DFT results

[DFT (r2SCAN)] monoclinic Pd-Al-Bi compound Pd8AlBi2 (C2/m): Bi 6p electron count per atom (filled states) = 3.0, occupied Bi 6p band centre relative to E_F = -3.96 eV
[DFT (r2SCAN)] monoclinic Ce(AsO4)Cl (C2/m): Ce 5d electron count per atom (filled states) = 1.4, barycentre of the filled part of the Ce 5d band referenced to the valence band edge E_v = -3.25 eV, Ce 4f electron count per atom (filled states) = 0.9, barycentre of the filled part of the Ce 4f band referenced to the valence band edge E_v = -1.59 eV, As 4s electron count per atom (filled states) = 0.6, barycentre of the filled part of the As 4s band referenced to the valence band edge E_v = -8.46 eV
[r2SCAN+U] monoclinic CaTi3(BO3)4 (C2): energy above the ground-state hull = 13 meV per atom, ρ = 3.39 g/cm3
[DFT (r2SCAN)] Y2PdPtAl4 (Amm2): reflectivity for light of wavelength 450 nm = 52 %, reflectivity for light of wavelength 550 nm = 54 %, reflectivity for light of wavelength 633 nm = 58 %, reflectivity for light of wavelength 650 nm = 59 %
[DFT (r2SCAN)] La2Ni4AuAs3 (P-4m2): N(E_F) including spin-orbit coupling = 0.48 per eV per atom
[DFT (r2SCAN)] hexagonal La-Ru compound LaRu2 (P6_3/mmc): average QTAIM atomic volume of La = 19.3 Å³, average QTAIM atomic volume of Ru = 18.6 Å³
[DFT (r2SCAN)] monoclinic Cu4GeS4 (P2_1/c): calculated lowest direct bandgap = 0.55 eV
[DFT (r2SCAN)] tetragonal Hf-Cr-In compound Hf2CrIn (P4/mmm): real part of the dielectric function at 633 nm = 15, absorptive part ε_2 of the complex permittivity for 633 nm light = 24
[r2SCAN+U] triclinic Sr10CoFe4Mo5O30 (P-1): E_f = -2.54 eV atom⁻¹
[DFT (r2SCAN)] K3LiCr2O8 (P-3m1): K 3p electron count per atom (filled states) = 6.0, barycentre of the filled part of the K 3p band referenced to the valence band edge E_v = -10.94 eV, Cr 3d electron count per atom (filled states) = 3.9, barycentre of the filled part of the Cr 3d band referenced to the valence band edge E_v = -3.39 eV, O 2p electron count per atom (filled states) = 4.8, barycentre of the filled part of the O 2p band referenced to the valence band edge E_v = -1.78 eV
[DFT (r2SCAN)] tetragonal Sc-Mn-Cu-In compound ScMnCu4In2 (P4/mmm): density of electronic states at ε_F = 0.32 per eV per atom
[DFT (r2SCAN)] ZrPt6Cu (P4/mmm): E_f = -0.64 eV atom⁻¹